{"formula": "adsorbate-free Mo(110)", "case": "surface Mo atom (bonded to H and 10 Mo; level with the adsorbate-free surface's top heavy atom) beside reacted W(NtBu)2(NMe2)2 (split into C10H24N3W (on Mo) and C2H6N (on Mo)), adsorbed at an areal density of 0.65/nm²", "xc": "r2SCAN ΔSCF on r2SCAN+rVV10 geometries", "remark": "its lab check passed, but had no case like this; other products may be lower", "Mo 3d5/2 BE (vs. E_F, one-point calibration to experiment) [eV]": 227.70, "binding energy offset of the molybdenum 3d5/2 photoemission peak from the substrate's own peak [eV]": -0.20, "initial-state contribution to the substrate-referenced molybdenum 3d5/2 binding-energy shift [eV]": -0.06, "final-state (screening) contribution to the Mo 3d5/2 binding energy shift from the substrate line [eV]": -0.14}